Computed values

Compound & Case & Method & Remark & Result \\
\hline
c-BN & migration of the sulfur interstitial, path: the lowest for long-range travel, charge +2 & HSE & a change of spin could lower the barrier; a rival form or path lies close; not checked against measurements & migration volume ΔVm = ∂Em/∂P -0.8 Å^3; dE_m/dε for in-plane biaxial strain, (001) plane (ε > 0 in tension, min. over orientations) -176 meV/%; highest slope of migration energy vs. tensile biaxial strain in the (001) plane among hop orientations 158 meV/%; smallest signed change in migration barrier per unit tensile strain over all orientations, uniaxial stress along [110] -93 meV/%; (∂Em/∂ε)_max over orientations, uniaxial stress along [110], tension positive 86 meV/% \\
argutite (GeO2) & migration of the tungsten interstitial, path: the lowest for long-range travel along one line, charge +3 & GGA-PBEsol & a rival form or path lies close; not checked against measurements & migration volume ΔVm = ∂Em/∂P -2.3 Å^3 \\
GaAs & migration of the palladium interstitial, path: the lowest for long-range travel, charge 0 & GGA-PBEsol & a rival form or path lies close; an unconfirmed saddle; the same calculation in r2SCAN missed its lab check & migration volume ΔVm = ∂Em/∂P -4.6 Å^3; dE_m/dε for in-plane biaxial strain, (001) plane (ε > 0 in tension, min. over orientations) 21 meV/%; highest slope of migration energy vs. tensile biaxial strain in the (001) plane among hop orientations 24 meV/%; smallest signed change in migration barrier per unit tensile strain over all orientations, uniaxial stress along [110] 4 meV/%; (∂Em/∂ε)_max over orientations, uniaxial stress along [110], tension positive 19 meV/% \\